With HSE06-D3(BJ)//r2SCAN+rVV10, we obtain for the reaction O-H* + ZrCl4 → O-ZrCl3* + HCl (first ligand exchange) on hydroxylated bixbyite In2O3(111), with 3.4 bridging OH per nm² (1.78 nm² cell) (remark: r2SCAN+rVV10 missed its lab check on barriers; no saddle was found) an intrinsic activation energy (adsorbed state to transition state) of 2.09 eV.

With RPBE//r2SCAN+rVV10, we obtain for the reaction GeH3CH3(g) → GeH2CH3* + H* (dissociative adsorption) at neighbouring atoms of two dimers in one row (bare Ge and bare Ge) on adsorbate-free Ge(001)-(2×1) (2.56 nm² cell) (remark: r2SCAN+rVV10 missed its lab check on barriers) a ΔE‡ (from the adsorbed state) of 0.50 eV, a transition state energy with respect to the isolated reactants of 0.67 eV, a reverse activation barrier Ea(rev) of 1.43 eV and an Ea,overall (largest energy increase from any state to a later one) of 0.67 eV.

With HSE06-D3(BJ)//r2SCAN+rVV10, we obtain for the reaction Mg-O-H* + TiCl4 → Mg-O-TiCl3* + HCl (next cycle's ligand exchange; following O-H* + MgCp2 → O-Mg(C5H5)* + CpH and then O-Mg(C5H5)* + H2O → O-Mg(OH)* + CpH; the grafted Mg is bonded to two O and one OH of the surface) on hydroxylated α-cristobalite SiO2(101) (single silanols, 4.9 OH/nm²) (1.63 nm² cell) (remark: r2SCAN+rVV10 missed its lab check on barriers; other bonds change too; the reference surface relaxed to a lower form; the starting fragment isn't quite the equation's) an intrinsic activation energy (adsorbed state to transition state) of 0.78 eV and an overall Ea (max. rise from any state to a later state, incl. desorption) of 0.83 eV.

With rev-vdW-DF2//r2SCAN+rVV10, we obtain for the etch step Br2(g) → Br (on a further Si and a further Si) + Br (on a further Si), with the surface's Si-Si parted (the first reaction of Br2 near the Si-Si back bond of (*Si)2SiBr2; once the site has reacted with 1 HBr) on H-terminated Si(100)-(2×1) (one H per dimer atom) (1.18 nm² cell) (remark: r2SCAN+rVV10 missed its lab check on barriers; a lower path may exist; another bond may react more easily) a barrier height ΔE‡ above the adsorbed pre-reaction complex of 0.36 eV, a barrier height relative to the separated reactants of -0.09 eV, a backward barrier of 0.53 eV and an overall activation barrier ΔE‡ (largest uphill difference between any state and a subsequent one) of 0.36 eV.

Calculations on the etch step (*N)2(*NH)SiH + HF(g) → (*N)(*NH)SiHF + *NH (HF breaking the Si-N back bond (to *N)) on β-Si3N4(0001) with 6.0 Si-H and 6.0 NH per nm² (1.50 nm² cell) with r2SCAN+rVV10 (remark: this method missed its lab check on barriers) yield a barrier height ΔE‡ above the adsorbed pre-reaction complex of 0.94 eV, a barrier height relative to the separated reactants of 0.42 eV and a backward barrier of 0.51 eV.

With r2SCAN+rVV10, we obtain for the reaction O-SiH3* + H2O → O-SiH2(OH)* + H2 (co-reactant's ligand exchange; following O-H* + SiH3(NiPr2) → O-SiH3* + HNiPr2; the grafted Si is bonded to one O of the surface) on hydroxylated α-Al2O3(0001) slab carrying 15.3 bridging OH groups per square nanometre (1.37 nm² cell) (remark: this method missed its lab check on barriers) an intrinsic activation energy (adsorbed state to transition state) of 1.66 eV, an ETS relative to the separated reactants of 0.98 eV and a ΔE‡_rev (adsorbed products → TS) of 2.28 eV.

With rev-vdW-DF2//r2SCAN+rVV10, we obtain for the reaction Si-H* + ZrCp(NMe2)3 → Si-Zr(C5H5)(NMe2)2* + HNMe2 (ligand exchange on a hydrogen-ended surface) on Si0.5Ge0.5(100)-(2×1), with one H on each dimer atom (1.22 nm² cell) (remark: not checked against measurements; a lower path may exist; one random arrangement of the alloy) a ΔE‡ (from the adsorbed state) of 0.51 eV, a transition state energy with respect to the isolated reactants of -0.11 eV, a ΔE‡_rev (adsorbed products) of 0.50 eV and an effective energy barrier including the desorption step (largest climb from any state to any later state) of 0.51 eV.

With RPBE//r2SCAN+rVV10, we obtain for the reaction H2(g) + Cl* → H* + HCl(g) (exchange with a surface group; the molecule's H atom bonds to the surface group's Cl atom, and the rest of the molecule stays on the surface) at a surface In atom on otherwise clean 2×2-reconstructed InP(111)A (a neighbouring P bears H, 1.80 nm² cell) (remark: not checked against measurements; the products lie above the transition state; the saddle covers only part of the step) an activation energy relative to the initial point of the path of 0.44 eV, a transition state energy with respect to the isolated reactants of 0.46 eV and an effective energy barrier including the desorption step (largest climb from any state to any later state) of 1.15 eV.

Calculations on the reaction O-H* + ZnCl2 → O-ZnCl* + HCl (first ligand exchange) on monoclinic HfO2(-111) bearing 2.3 terminal OH and 2.3 bridging OH per nm² (hydroxylated) (1.31 nm² cell) with RPBE//r2SCAN+rVV10 (remark: r2SCAN+rVV10 missed its lab check on barriers) yield an intrinsic activation energy (adsorbed state to transition state) of 2.11 eV, an ETS relative to the separated reactants of 1.25 eV and a ΔE‡_rev (adsorbed products → TS) of 0.09 eV.

With rev-vdW-DF2//r2SCAN+rVV10, we obtain for the etch step (*NH)2(*O)Si(OH) + HF(g) + H2O(g) → (*NH)(*O)SiF(OH) + *NH2 + H2O(g) (HF breaking the Si-N back bond, with H2O as the proton's relay) on a-Si2N2O (1.7 NH2 nm⁻², 3.4 OH nm⁻², 3.4 NH nm⁻²) (at the Si that starts bonded to O at 1.62, O at 1.66, N at 1.70 and N at 1.73 Å, whose 1.73 Å bond breaks, 1.18 nm² cell) (remark: r2SCAN+rVV10 missed its lab check on barriers; a higher saddle may lie on the way; its edge-sharing tetrahedra may be unusually reactive; one patch of a glass that a learned potential made; one site of one small amorphous model; the surface is metastable, as it has a lower form) a barrier height ΔE‡ above the adsorbed pre-reaction complex of 1.26 eV.

With RPBE//r2SCAN+rVV10, we obtain for the reaction CH4(g) + H* → CH3* + H2(g) (exchange with a surface group; the two bonds swap partners) at a surface Si atom on 2×1 reconstructed (001) surface of 3C-SiC covered with H (1.52 nm² cell) (remark: not checked against measurements) a ΔE‡ (from the adsorbed state) of 3.56 eV, a transition state energy with respect to the isolated reactants of 3.63 eV, a ΔE‡_rev (adsorbed products) of 3.00 eV and an effective energy barrier including the desorption step (largest climb from any state to any later state) of 3.63 eV.

Calculations on the etch step *OH + *OH → *O + H2O(g) (H2O forming from OH and a neighbouring OH; once the site has reacted with 2 HF) on bare IrO2(110) (1.20 nm² cell) with r2SCAN+rVV10 (remark: not checked against measurements; the initial surface may have a lower form) yield an activation energy barrier of 2.71 eV.